* Ba5SrS4O2 (space group C2/m): SevenNet-0 (machine-learned potential) shear modulus (VRH average) 25.02 GPa, E_VRH 64.17 GPa, highest Gamma-point phonon wavenumber of the calculated cell 256.7 cm-1, ν_VRH 0.282, isotropic aggregate VP 4.285 km/s, transverse wave speed cT in a polycrystalline solid 2.359 km/s
* hafnium nickel silicide (Hf4NiSi) (space group No. 124): PET-OMat-S (machine-learned potential) shear modulus (VRH average) 43.00 GPa, E_VRH 116.1 GPa, second-order elastic constant C11 200.6 GPa, second-order elastic constant C12 118.8 GPa, second-order elastic constant C13 80.97 GPa, second-order elastic constant C33 202.0 GPa
* NiSn2 intermetallic (space group No. 225): SevenNet-l3i5 (machine-learned potential) shear modulus (VRH average) 17.93 GPa, E_VRH 49.87 GPa, second-order elastic constant C11 117.4 GPa, second-order elastic constant C12 55.64 GPa, second-order elastic constant C44 12.26 GPa, ν_VRH 0.391
* C3Hf4N (space group No. 123): PET-MAD-S 1.6 (machine-learned potential) shear modulus (VRH average) 173.1 GPa, E_VRH 412.3 GPa, second-order elastic constant C11 442.8 GPa, second-order elastic constant C12 151.1 GPa, second-order elastic constant C13 77.69 GPa, second-order elastic constant C33 503.5 GPa
* Sc4PdAg3 intermetallic (space group No. 123): PET-OMat-S (machine-learned potential) shear modulus (VRH average) 25.77 GPa, E_VRH 70.12 GPa, second-order elastic constant C11 101.9 GPa, second-order elastic constant C12 73.45 GPa, second-order elastic constant C13 76.10 GPa, second-order elastic constant C33 98.83 GPa
* ordered Cd0.5Zn0.5Te (space group No. 156): MACE-MPA-0 (machine-learned potential) shear modulus (VRH average) 15.19 GPa, E_VRH 40.34 GPa, second-order elastic constant C11 60.53 GPa, second-order elastic constant C12 32.23 GPa, second-order elastic constant C13 22.88 GPa, second-order elastic constant C33 74.81 GPa
* Al3GaH4Na4P4 (space group No. 8): PET-MAD-S 1.6+D3(BJ) (machine-learned potential) shear modulus (VRH average) 31.64 GPa, E_VRH 76.46 GPa, highest Gamma-point phonon wavenumber of the calculated cell 1662 cm-1, energy of mixing ΔE_mix (reference states: NaAlPH and NaGaPH, both in space group P63mc) 0.809 meV atom⁻¹, ν_VRH 0.208, isotropic aggregate VP 6.133 km/s
* hafnium vanadium oxide (HfVO4) (space group No. 26): PET-OMat-S (machine-learned potential) shear modulus (VRH average) 24.00 GPa, E_VRH 65.28 GPa, highest Gamma-point phonon wavenumber of the calculated cell 937.9 cm-1, ν_VRH 0.360, isotropic aggregate VP 5.012 km/s, transverse wave speed cT in a polycrystalline solid 2.346 km/s